{"formula": "Sc6Zn23Si", "sg": "Fm-3m", "xc": "r2SCAN", "Sc 3d PDOS per atom integrated over occupied states": 2.3, "barycentre of the filled part of the Sc 3d band referenced to the Fermi energy [eV]": -1.73, "Zn 3d PDOS per atom integrated over occupied states": 10, "barycentre of the filled part of the Zn 3d band referenced to the Fermi energy [eV]": -7.71, "Si 3p PDOS per atom integrated over occupied states": 3.4, "barycentre of the filled part of the Si 3p band referenced to the Fermi energy [eV]": -2.23}
{"formula": "TiMo3B4", "sg": "Amm2", "xc": "r2SCAN", "Ti 3d PDOS per atom integrated over occupied states": 2.9, "barycentre of the filled part of the Ti 3d band referenced to the Fermi energy [eV]": -2.76, "Mo 4d PDOS per atom integrated over occupied states": 5.1, "barycentre of the filled part of the Mo 4d band referenced to the Fermi energy [eV]": -3.62, "B 2p PDOS per atom integrated over occupied states": 2.5, "barycentre of the filled part of the B 2p band referenced to the Fermi energy [eV]": -5.02}